{"formula": "initially bare Al(110), then modified (added O: 2.2 per nm²)", "case": "recoil ejection of AlO from the surface, kick along the outward normal to the group AlO as a whole with ligands that it shared with its neighbours, which has 6 Al-Al, 1 Al-O and 2 O-Al bonds to the surface and whose Al lies 1.29 Å below the highest atom, 0.90 nm² cell at 0 K", "xc": "r²SCAN", "mean length of its Al-Al bonds to the surface (before the kick) [Å]": 2.78, "length of its Al-O bond to the surface (before the kick) [Å]": 1.89, "mean length of its O-Al bonds to the surface (before the kick) [Å]": 1.81, "Al-O bond length within the group (before the kick) [Å]": 1.89, "total Bader charge of the group (before the kick) [e]": -0.36, "Bader charge of the kicked Al (before the kick) [e]": 1.41}